Computed values

- OsAl (space group Pm-3m), Sn migration by the vacancy mechanism, on Os's site, paired with a vacancy of Os: RPBE on r2SCAN geometries (remark: the same calculation in r2SCAN missed its lab check; an upper bound) activation energy of diffusion at a fixed vacancy concentration 2.69 eV
- Ni3Si (space group Pm-3m), Bi migration by the vacancy mechanism, starting from Bi on Ni's site and a vacancy of Ni, whose lowest pair has Bi moved to Si's site: optB86b-vdW on r2SCAN geometries (remark: the same calculation in r2SCAN missed its lab check; an upper bound) activation energy of diffusion at a fixed vacancy concentration 0.51 eV
- RuTi (space group Pm-3m), vacancy-mediated migration of Cd, replacing titanium, with a titanium-site vacancy as its partner: RPBE on r2SCAN geometries (remark: the same calculation in r2SCAN missed its lab check; may not be converged with the cell's size; an upper bound) activation energy of diffusion at a fixed vacancy concentration 2.60 eV
- HfB2 (space group P6/mmm), vacancy-mediated migration of Be, replacing hafnium, with a hafnium-site vacancy as its partner: optB86b-vdW on r2SCAN geometries (remark: the same calculation in r2SCAN missed its lab check; may not be converged with the cell's size) activation energy of diffusion at a fixed vacancy concentration 4.60 eV
- Ti2AlN (space group P63/mmc), vacancy-mediated migration of Re, replacing aluminum, with an aluminum-site vacancy as its partner: RPBE on r2SCAN geometries (remark: the same calculation in r2SCAN missed its lab check) activation energy of diffusion at a fixed vacancy concentration 1.01 eV
- Mo3Si (space group Pm-3n), Na migration by the vacancy mechanism, on Mo's site, paired with a vacancy of Mo: r2SCAN (remark: this method missed its lab check) activation energy of diffusion at a fixed vacancy concentration 2.54 eV
- Ni2Al3 (space group P-3m1), vacancy-mediated migration of vanadium, replacing aluminum, with an aluminum-site vacancy as its partner: r2SCAN (remark: this method missed its lab check; an upper bound) activation energy of diffusion at a fixed vacancy concentration 0.68 eV
- Ti2CN (space group I41/amd), Ca migration by the vacancy mechanism, an ordered alloy, on Ti's site, paired with a vacancy of Ti: RPBE on r2SCAN geometries (remark: the same calculation in r2SCAN missed its lab check) activation energy of diffusion at a fixed vacancy concentration 4.07 eV
- CuAl2 (space group I4/mcm), Sb migration by the vacancy mechanism, on Al's site, paired with a vacancy of Al: RPBE on r2SCAN geometries (remark: the same calculation in r2SCAN missed its lab check; an upper bound) activation energy of diffusion at a fixed vacancy concentration 0.42 eV
- TaC (space group Fm-3m), vacancy-mediated migration of Na, replacing tantalum, with a tantalum-site vacancy as its partner: PBEsol on r2SCAN geometries (remark: the same calculation in r2SCAN missed its lab check) activation energy of diffusion at a fixed vacancy concentration 5.69 eV
- RhAl (space group Pm-3m), vacancy-mediated migration of Cu, replacing rhodium, with a rhodium-site vacancy as its partner: r2SCAN (remark: this method missed its lab check; an upper bound) activation energy of diffusion at a fixed vacancy concentration 3.47 eV
- NbN (space group P-6m2), vacancy-mediated migration of La, replacing niobium, with a niobium-site vacancy as its partner: optB86b-vdW on r2SCAN geometries (remark: the same calculation in r2SCAN missed its lab check) activation energy of diffusion at a fixed vacancy concentration 1.94 eV
- NbSi2 (space group P6222), vacancy-mediated migration of Au, replacing niobium, with a niobium-site vacancy as its partner: r2SCAN (remark: this method missed its lab check; an upper bound) activation energy of diffusion at a fixed vacancy concentration 4.75 eV
- Ru2Al3 (space group I4/mmm), Li migration by the vacancy mechanism, on Ru's site, paired with a vacancy of Ru: r2SCAN (remark: this method missed its lab check; an upper bound) activation energy of diffusion at a fixed vacancy concentration 2.90 eV